DFT results

ωB97M-V//ωB97X-D3(BJ) predicts that gaseous RuH2(PF3)3⁺ (rearranged, cation of: dihydridotris(trifluorophosphine)ruthenium) has a spin degeneracy of the electronic ground state of 2. rev-vdW-DF2//r2SCAN+rVV10 gives the reaction Cl* + H* → HCl(g) (recombinative desorption) at neighbouring atoms of two dimers in one row (Ge-Cl and Ge-H) on otherwise clean Si0.75Ge0.25(001)-2×1, strained to the lattice of Si (−1.0%) (2.36 nm² cell) (remark: r2SCAN+rVV10 missed its lab check on barriers; one random arrangement of the alloy; the saddle may be that of another motion) an activation energy barrier (Ea) of 1.17 eV, an Eb,rev referenced to the adsorbed products of 0.14 eV and an effective energy barrier including the desorption step (largest climb from any state to any later state) of 1.45 eV. a collision-limit estimate on ωB97M-V//PBE0-D3(BJ) predicts that the gas-phase reaction SiCl3(StBu) → SiCl3 + StBu (remark: not checked against measurements) has a log10 of an upper bound on the high-pressure rate constant in s⁻¹ at 200 °C of -21.1, a log10 of an upper bound on the high-pressure rate constant in s⁻¹ at 300 °C of -14.0 and a log10 of an upper bound on the high-pressure rate constant in s⁻¹ at 400 °C of -9.0. r2SCAN gives an O atom (bonded to 3 In and 1 Ga; 2.46 Å from the defect) at an O vacancy (charge 0; the missing O was bonded to 1 In, 2 Ga and 1 Zn; nearest metals Ga at 1.6 Å, In at 1.7 Å, Ga at 2.5 Å, Zn at 2.6 Å and In at 3.8 Å) in amorphous 1:2:1 indium-gallium-zinc oxide (remark: not checked against measurements; a learned potential made the glass; with the core hole its sign may differ) an initial-state contribution to the O 1s binding energy shift from the average over O atoms in the defect-free film of 0.90 eV and an initial-state O 1s core-level shift (CLS) from the same atom's binding energy in the pristine structure of 0.14 eV. r2SCAN predicts that the B_Si–H_i complex in α-quartz SiO2 (N↑ − N↓ equivalent to 1 μB at q = -1 and 0 μB at q = -2) (remark: one charge is never the lowest (negative U); it has rearranged away from the named sites; the pair isn't bound at some charges; this method missed its lab check) has a (-/2-) defect level above the top of the valence band of 4.69 eV and a (-/2-) defect level below the bottom of the conduction band of 1.92 eV. r2SCAN+rVV10//rev-vdW-DF2 predicts that CH3C(C)O adsorbed on Ru(0001) (remark: the same calculation in rev-vdW-DF2 missed its lab check) has a formation energy w.r.t. CH4(g) + H2O(g) + H2(g) of 2.86 eV. PW6B95-D3(BJ)//ωB97X-D3(BJ) gives the product complex of the gas-phase reaction Mo(N(CH3)2)4 + SiH3OH → Mo(N(CH3)2)3(OSiH3) + HN(CH3)2 (singlet; second reactant: a molecular model of a lone silanol, in its smallest model; surface modeled: silica) (remark: not checked against measurements) a 298 K enthalpy referenced to the isolated reactants of -67.3 kJ/mol. r2SCAN+rVV10 gives an isolated slab with 5 metal-atom layers built from bulk P42/nmc Hf0.5Zr0.5O2 in the (101) orientation (1 HF adsorbed on each side of the slab per 45 Å² cell, Hf and Zr on alternating planes, indexed to a 3.6 × 3.6 × 5.2 Å bulk cell) (remark: the same calculation in HSE06 missed its lab check; sensitive to the arrangement of H; the k-mesh can miss a band edge) a bulk-referenced IP of the surface with the higher vacuum energy of 7.89 eV and a bulk-referenced ionization potential on the side with the lower vacuum level of 7.82 eV. binary-encounter-Bethe (BEB) theory on Hartree-Fock orbitals with an ωB97M-V threshold predicts that gaseous Se(SiMe3)F (name: fluoro(trimethylsilyl)selenium) (remark: not checked against measurements) has a total electron-impact ionization cross section at the peak of 16.2 Å² and an electron energy at the ionization cross section maximum of 73 eV. r2SCAN gives a Ga atom (bonded to 4 O; 3.61 Å from the defect) at an O vacancy (charge +2; the missing O was bonded to 2 In and 2 Zn; nearest metals In at 2.0 Å, Zn at 2.5 Å, In at 2.6 Å, Zn at 3.1 Å and Zn at 3.3 Å) in InGaZnO4 (amorphous, low density, 5.53 g/cm³) (remark: such values missed their lab check; a learned potential made the glass; includes a lasting rearrangement of the glass; the sign means little, as η is near 1) a ⁷¹Ga quadrupole coupling C_Q (eQV_zz/h) of 13.8 MHz and an electric field gradient asymmetry parameter of 0.97. HSE06+rVV10 on r2SCAN+rVV10 geometries predicts that W adatom on a free-standing h-BN monolayer with a 21.8° 5-7 grain boundary with B-B bonds (adsorbed from above, 96-atom sheet supercell) (remark: the cell has a second, opposite boundary) has a HOMO energy relative to the vacuum level on the atom's side of -4.58 eV and a LUMO level, with the atom-side vacuum level as zero of -2.63 eV. ωB97M-V without VV10//ωB97X-D3(BJ) predicts that gaseous RuMeF2 (name: difluoro(methyl)ruthenium) has a dipole moment of 0.44 D.